First-principles data

compound & space group & system & functional & remark & result \\
\hline
orthorhombic hafnium zirconate & Pmmn & +1% [010] uniaxial strain & GGA-PBE & - & average volume per atom 11.4 Å^3/atom \\
8H-ZnS & P63mc & -4.5% biaxial strain in the (0001) plane, other dimensions held & Stillinger-Weber (force field) & - & energy relative to the unstrained structure 81.21 meV per atom; mean in-plane stress σ_∥ (positive = tensile) -20.36 GPa \\
trigonal titanium niobium aluminum carbide Ti3Nb3Al2C4 & P-3m1 & (0001)-plane biaxial strain: +2%, cell clamped out of plane & rSCAN & - & average DOS within approximately ±0.4 eV of the Fermi level 0.321 states/eV per atom; energy relative to the unstrained structure 14.69 meV per atom; mean in-plane stress σ_∥ (positive = tensile) 8.794 GPa \\
SnGeO2 & - & two-dimensional (2D) nanosheet & rev-vdW-DF2 & - & ionization potential (IP) 5.81 eV \\
cubic cesium indium yttrium bromide Cs2InYBr6 & Fm-3m & - & PBE+SOC & without LO-TO splitting & maximum zone-center phonon frequency (no LO-TO splitting) 174 cm⁻¹ \\
hexagonal V2S3Se & P-6m2 & - & DFT-LDA & - & average DOS within approximately ±0.4 eV of the Fermi level 0.706 states/eV per atom; DOS spin polarization near E_F -7.08 %; largest local spin magnetic moment μ_spin 0.503 Bohr magnetons \\
orthorhombic ditantalum pentoxide & Cmmm & +1% equibiaxial strain in (001) & GGA-PBEsol & doubtful & CBM effective mass 0.40 m₀ \\
ZnLaScO4 & I4mm & - & SevenNet-l3i5+D3(BJ) (machine-learned potential) & - & E_form -2.64 eV per atom \\
beta-tin Si & I41/amd & - & SCAN & - & average DOS within approximately ±0.2 eV of the Fermi level 0.336 states/eV per atom; average electron speed at the Fermi level 13.19 10⁵ m/s \\
trigonal PtAu3Bi2Sn2 intermetallic & P3m1 & under an applied pressure of 2 GPa & PW91 & - & DOS at the Fermi level 0.430 states/eV per atom \\
SnGeO4 & Cmmm & - & GGA-PBE & - & polycrystalline shear modulus in the Voigt-Reuss-Hill approximation 98.71 GPa; E_Hill 252.0 GPa; Poisson's ratio (Voigt–Reuss–Hill average) 0.277; longitudinal acoustic velocity (polycrystalline average) 7.104 km/s; polycrystalline transverse sound velocity 3.948 km/s \\
orthorhombic cadmium mercury telluride Cd4HgTe5 & Imm2 & - & PET-MAD-S 1.6+D3(BJ) (machine-learned potential) & - & E_form -0.47 eV per atom \\